{"formula": "WMoRu5Co", "sg": "Amm2", "case": "Ga substituting for Co, 1 in 4", "xc": "BEEF-vdW", "remark": "doubtful: it includes the strain energy of another functional's geometry", "substitution energy [eV]": -0.35}
{"formula": "ScAlTiO5", "sg": "Cmc21", "case": "S substituting for O (site 4 of 5), 1 in 30", "xc": "LDA", "remark": "doubtful: it includes the strain energy of another functional's geometry", "substitution energy [eV]": 4.05}
{"formula": "In2PbBr6", "sg": "R3", "case": "substitutional zinc impurity at the indium site (site 1 of 2), 1 in 8", "xc": "PET-OMat-S (machine-learned potential)", "substitution energy [eV]": 0.75}
{"formula": "HfW2TiSi4", "sg": "Pm", "case": "substitutional antimony impurity at the silicon site (site 1 of 4), 1 in 16", "xc": "r2SCAN", "substitution energy [eV]": 2.44}